crystal  symmetry  system  theory  remark  result
zinc-blende InP  F-43m  Be on In's site next to Si on In's site, charge 0, Cs symmetry, local vibrational mode: the 8th highest of 12 found about its light atoms, in a phonon gap  DFT (r2SCAN)  further local modes may be missing; the cell may be too small  squared amplitude of the normalised mass-weighted eigenvector on a P atom 2.24 Å from the defect Be, smaller of 2 such values 0.03; greater of the fractional contributions to the mode kinetic energy from the 2 P neighbours 2.32 Å away from the Si of the defect 0.02; squared amplitude of the normalised mass-weighted eigenvector on a P atom 2.32 Å from the defect Si, smaller of 2 such values 0.02
Zn at the coincidence interface of Ru(0001) with N-terminated WC-type TaN(0001)  -  one solute atom per 1.01 nm², matched at 16:13 surface cells, rotated by 13.9°, TaN strained by 2.2% and 2.2%  DFT (r2SCAN)  this method missed its lab check; an idealized interface, with no sites tried inside the TaN; the fracture surfaces are metastable  Rice-Wang change in work of separation per solute atom, solute on the TaN fracture surface (negative if embrittling) 0.33 eV; W_sep(segregated) − W_sep(clean) per unit area, solute on the TaN fracture surface 0.05 J m-2
the reaction Al(N(CH3)2)3* + CuCl* → Al(N(CH3)2)3Cl* + Cu* on Al/Cu-terminated θ-CuAl2(101)  -  -  harmonic transition-state theory on RPBE//rev-vdW-DF2  the surface itself rearranges  log10 of the forward rate constant in s⁻¹ at 200 °C, per site at unit coverages -1.8; log10 of the forward rate constant in s⁻¹ at 300 °C, per site at unit coverages 0.6; log10 of the forward rate constant in s⁻¹ at 400 °C, per site at unit coverages 2.3; log10(k_rev/s⁻¹) at 300 °C, per site at unit coverages 4.3
clean (001) face of HfO2 in the monoclinic phase  -  F atom (bonded to Xe, and to Hf of the surface) of intact adsorbed XeF2, surface coverage 0.95 nm⁻²  r2SCAN ΔSCF on r2SCAN+rVV10 geometries  not checked against measurements; the surface is metastable, as it has a lower form; at best metastable, as a reacted form is lower  initial-state contribution to the fluorine 1s chemical shift from fluorine bonded to xenon in XeF2 vapour 1.44 eV
Cl GB diffusion, Σ13 (510)[001] symmetric tilt boundary in bcc Mo  -  -  DFT (r2SCAN)  this method missed its lab check  energy of substitutional Cl relative to the lowest-energy Cl configuration there 0.00 eV; relative energy of the Cl interstitial or interstitialcy, referenced to the most stable Cl state there 0.23 eV
dangling bond of C3≡Si• type near the SiO2 interface with both polar faces of 4H-SiC (model 3)  -  0.6 Å into the 4H-SiC from interface 1, the Si face, (0001), of 4H-SiC against SiO2, total charge 0, reaction: Si• + H2O → Si-OH + H  DFT (r2SCAN)  one path at one site in one model; the released atom ends up bonded, not free; not checked against measurements  initial-state energy relative to the isolated neutral dangling bond and gas-phase H2O -0.22 eV; relative energy of the final state (zero: separated neutral dangling bond and H2O gas molecule) -2.62 eV
interstitially incorporated Ge in amorphous MoN  -  relaxation started from the biggest holes in the network, averaged over sites  PBEsol on r2SCAN geometries  not checked against measurements; a learned potential made the glass; an estimate, as the glass settled further at some sites  formation energy in the Ge-rich limit (bulk Ge reference) 0.70 eV
amorphous In-Ga-Zn oxide (In:Ga:Zn = 10:1:1)  -  O atom (neighbours Ga at 1.84 Å (which has 4 O), In at 2.02 Å (6 O), In at 2.10 Å (6 O); 2.98 Å from the defect) at an O vacancy (charge 0; the missing O was bonded to 2 Ga and 1 Zn; nearest metals Ga at 1.5 Å, Ga at 1.7 Å, Zn at 2.1 Å, Ga at 3.2 Å and In at 3.5 Å)  r2SCAN ΔSCF  not checked against measurements; a learned potential made the glass; it may ionize in a larger cell  O 1s binding energy relative to the average for oxygen in the defect-free film -0.33 eV
the aqueous cleavage of the Si-N bond of Si(NH2)2(OH)-NHSiH3 (a cluster model of silicon nitride) by HF with acetic acid  -  3 further explicit waters, etchant at 1 mol/L, its parts already together, associative path  PBE0-D3(BJ)/SMD//B3LYP-D4  this method missed its lab check; in ωB97M-V/SMD it lies below a neighboring minimum, so is no barrier from that side  TS2 free energy referenced to the free reactants (H-transfer step, T = 25 °C) -59.4 kJ mol⁻¹; ΔG(TS4) vs. separated reactants (H transfer, 25 °C) -65.7 kJ mol⁻¹
HfO2-covered Si(001)  -  Si atom (bonded to 3 Si at 2.35 to 2.43 Å and 1 Hf at 3.15 Å; 0.0 Å from the defect's centre; 0.3 Å into the Si from the interface) at a Si dangling bond (backed by three Si) (charge -1; 0.3 Å into the Si from the interface) in a stack  PBEsol ΔSCF on HSE06 geometries  atoms' shifts narrowly missed their lab check; one small model of the interface; the frozen core made Si's shifts 12% too large in test molecules  Si 2p core-level shift relative to the same atom in the defect-free structure -0.96 eV; initial-state contribution to the Si 2p core-level shift relative to the same atom without the defect -0.74 eV; ΔEB^final(Si 2p), screening term only, vs. the same atom without the defect -0.22 eV
CH3CHI adsorbed on the (111) face of rhodium with an existing adlayer of 1.9 EtCp/nm²  -  simulation cell of 1.57 nm² in the surface plane  RPBE//rev-vdW-DF2  the same calculation in rev-vdW-DF2 missed its lab check on clean surfaces  formation energy referenced to gas-phase CH4, HI and H2 2.50 eV
reaction Ni(CH2CHCH2)(Cp)* → Ni(CH2CCH2)(Cp)* + H* on Ni-terminated δ-Ni2Si(100) (axes b < a < c) precovered with 2.9 N(CH3)2 per nm²  -  simulation cell of 1.05 nm² in the surface plane  rev-vdW-DF2  this method missed its lab check on clean surfaces' barriers; the layer rearranges into a higher form than its reference, and a lower one may exist; it binds differently on the clean surface  transition-state destabilisation relative to the clean surface, both energies referenced to the gas (positive = less stable) 1.52 eV
clean (111) surface of platinum  -  C atom (in C2H5; bonded to 2 H and C, and to Pt of the surface; one of 2 alike) of reacted AlEt3 (split into C2H5Al (on Pt) and 2 × C2H5 (on Pt)), surface coverage 0.94 nm⁻²  PBEsol ΔSCF on r2SCAN+rVV10 geometries  its lab check passed, but had no case like this; other products may be lower  C 1s binding energy (referenced to the Fermi level, calibrated to one measured line) 283.35 eV
reaction Si2H6* → 2 SiH3* on Si-terminated MnP-type RhSi(011) (axes b < a < c) precovered with 4.4 CH2CHCH2 per nm²  -  simulation cell of 1.58 nm² in the surface plane  r2SCAN+rVV10//rev-vdW-DF2  not checked against measurements; an adsorbed state may be short-lived  reaction energy at infinite separation of the adsorbed species -1.65 eV
Co(CH2CHCH)(CO)3 adsorbed on the Co/Si-terminated CoSi2(110) surface  -  -  optB88-vdW//rev-vdW-DF2  the same calculation in rev-vdW-DF2 missed its lab check  formation energy (reference phases: Co(s), CH4(g), H2O(g), H2(g)) 7.04 eV
(101) surface of α-cristobalite SiO2 with 4.9 F/nm²  -  ligand transfer F* + B(OCH3)3 → OCH3* + BF(OCH3)2, which hands OCH3 to a top Si atom (originally bonded to 3 O and 1 F), lateral cell area of 1.63 nm²  rev-vdW-DF2//r2SCAN+rVV10  not checked against measurements  ΔE_ads before reaction (negative if bound) -0.32 eV; E_rxn, isolated reactants to isolated products 0.10 eV; final-state energy before desorption, relative to the separated reactants -0.24 eV; desorption energy of the product molecule 0.33 eV
one Au adatom on free-standing graphene with a H-saturated four-atom hole (one C and its three neighbours removed), one H per each of 6 edge atoms  -  -  rev-vdW-DF2 on r2SCAN+rVV10 geometries  not checked against measurements; the highest hop lies on one face, not in the crossing  energy barrier for passing through the monolayer from its lowest-energy site 1.28 eV
ZnInGaO4  R3m, No. 160  vanadium incorporated on the In sublattice, ordered cell, defect charge +2  r2SCAN + T-matrix  not checked against measurements; the defect's scattering is probably a little low; a charged defect's resonance can depend on the cell's size; the change in the bonds probably reaches beyond the atoms calculated; the real, disordered material conducts heat much less well  lowest frequency of resonant phonon scattering, identified from phase shifts, sharp or broad 2.4 THz
surface reaction AlH(CH3)2* → Al(CH3)2* + H* on aluminum-terminated Al3Ti(110) precovered with 8.6 CH3/nm²  -  simulation cell of 1.4 nm² in the surface plane  r2SCAN+rVV10//rev-vdW-DF2  this method puts whole depositions too far uphill; an adsorbed state may be short-lived; the layer rearranges into a lower form than its reference; the surface itself rearranges; the layer has a lower arrangement that the search missed; the layer is metastable  reaction energy at infinite separation of the adsorbed species 1.21 eV
Ge  Fd-3m, No. 227  nitrogen on the germanium site at the undissociated screw dislocation, Burgers vector 1/2⟨110⟩, line along ⟨110⟩, core structure: glide set, reconstructed with a double period, one defect per 16.1 Å of line  DFT (r2SCAN)  -  nearest-neighbor distance of N in bulk, q = -1 1.94 Å; q_Löwdin(N), bulk, defect charge -1 -0.76 e
Cu-doped ZnSe (F-43m, 6.25% of Zn sites substituted, 1.4×10²¹ cm⁻³)  -  periodic dopants in charge state q = 0, undoped lattice parameters from r2SCAN, w/o SOC  DFT (r2SCAN)  the same calculation in HSE06 missed its lab check; the band is ill-defined at some k-points; the mass is rough, as the band is strongly mixed  hole Drude effective mass 0.834 m₀; unscreened plasma energy ħω_p 1.51 eV
amorphous Ga2O3  -  O atom (bonded to 3 Ga at 1.80 to 1.90 Å), defect-free, quenched sample 5  LAK on r2SCAN geometries  such values missed their lab check; a learned potential made the glass  nuclear quadrupole coupling constant C_Q of ¹⁷O 3.78 MHz
Si-H bond cleavage in SiH2(GeH3)-H, a SiGe cluster model, by aqueous HF with H3O⁺  -  3 extra explicit H2O, [preassociated etchant] = 1 M, direct route, no adduct  PBE0-D3(BJ)/SMD//B3LYP-D4  this method missed its lab check  G(reactant complex) − G(separated reactants) at 25 °C 27.7 kJ mol⁻¹; activation free energy ΔG‡ for Si–H scission with Si–F bond formation and 3 H transfers at 25 °C (referenced to infinitely separated reactants) 94.3 kJ mol⁻¹; G_rel of the product complex (25 °C, reference: infinitely separated reactants) -31.2 kJ mol⁻¹
ZrBr* to Zr* + Br* step over Al-terminated D023 ZrAl3(110)  -  -  harmonic transition-state theory on r2SCAN+rVV10//rev-vdW-DF2  the same calculation in rev-vdW-DF2 missed its lab check on barriers  log10 kf(200 °C) in s⁻¹ -0.6; log10 kf(300 °C) in s⁻¹ 1.6; log10 kf(400 °C) in s⁻¹ 3.2; log10(k_rev/s⁻¹) at 300 °C, per site at unit coverages 8.2
attack of HF on SiF3-OTi(OH)3 (a cluster representing titanium silicate) that breaks the Si–O bond in water  -  with 3 extra explicit water molecules and 1 M etchant, via an associative route  ωB97M-V/SMD//B3LYP-D4  this method missed its lab check; the change with temperature is unreliable; the metal has fewer neighbors than in many solids, so may react far more easily than its film; the metal may hold too few waters; forms with a further bridge, which can be much lower, were left out  maximum Gibbs energy rise from the reactants or any minimum to a later transition state at 80 °C 47.9 kJ mol⁻¹; log10 of the per-bond transition state theory rate in s⁻¹ at 80 °C in 1 M etchant 5.8
the reaction Al(C2H5)3Cl* → Al(C2H5)2Cl* + C2H5* on Al/Ru-terminated RuAl(110)  -  -  harmonic transition-state theory on r2SCAN+rVV10//rev-vdW-DF2  the same calculation in rev-vdW-DF2 missed its lab check on barriers; the slab's lower magnetic state isn't used  log10(k_rev/s⁻¹) at 300 °C, per site at unit coverages -5.1
a bilayer of WSSe (Se-W-S from the bottom) on WSSe (S-W-Se from the bottom) midway between AbA BcB and AbA CaC stacking  -  at +2% biaxial strain, sites lettered from the bottom, anions in capitals  DFT (LDA)  not checked against measurements  energy difference ΔE with respect to the AbA BcB stacking order 17.91 meV per unit cell; vertical separation between the closest atomic planes of neighboring layers 3.240 Å
β-Si3N4(0001) with 6.0 NH2 and 6.0 NH per nm²  -  reaction N-H* + HfI4 → N-HfI3* + HI (first ligand exchange), 1.50 nm² cell  rev-vdW-DF2//r2SCAN+rVV10  r2SCAN+rVV10 missed its lab check on barriers; a lower path may exist  Ea from the adsorbed state 0.48 eV
ordered Hf0.5Zr0.5O2  Pc, No. 7  W_{Hf}–Vac_{Zr} center, polar orthorhombic phase, Hf and Zr in alternate (001) planes, charge -1, spin 1/2, about C1 symmetry, nucleus: Zr with 7 O at 2.04 to 2.31 Å, 3.22 Å from the atom with the most spin  hybrid DFT (HSE06)  this charge is never the stable one; the isotropic part is numerically unsure by about 3 MHz; the isotropic part lacks core polarization  smallest-magnitude principal value of the ⁹¹Zr hyperfine tensor 1.59 MHz; intermediate-magnitude principal value of the ⁹¹Zr hyperfine tensor 1.96 MHz; zirconium-91 principal hyperfine coupling (largest in magnitude) 2.12 MHz
H3PO4-induced scission of the Si–O linkage of SiF3-OH in the aqueous phase  -  with 3 extra explicit water molecules and 1 M etchant, via an associative route  PBE0-D3(BJ)/SMD//B3LYP-D4  this method missed its lab check; rough, as its top isn't a saddle  maximum Gibbs energy rise from the reactants or any minimum to a later transition state at 25 °C 40.7 kJ mol⁻¹; log10 of the per-bond transition state theory rate in s⁻¹ at 25 °C in 1 M etchant 5.7
ruthenium (10-10) surface, bare before adsorption, with 4.4 × 10¹⁴ F atoms/cm² adsorbed  -  reaction F(g) → F(surface), lateral cell area of 0.92 nm²  r2SCAN+rVV10  this method missed its lab check; its electronic state is in doubt; r2SCAN+rVV10's magnetism here may be an artefact  integral reaction energy at this coverage, averaged from zero coverage -4.43 eV
rutile TiO2  P42/mnm, No. 136  Ru_{Ti} defect, charge +2, spin 1, about C2 symmetry, nucleus: O with 1 Ru at 1.80 Å and 2 Ti at 2.13 Å, 1.8 Å from the atom with the most spin  r2SCAN on HSE06 geometries  in a test radical the isotropic part was over 25% off the all-electron value  ¹⁷O isotropic hyperfine coupling constant -6.79 MHz; ¹⁷O anisotropic hfi parameter (A∥ − a)/2 -10.2 MHz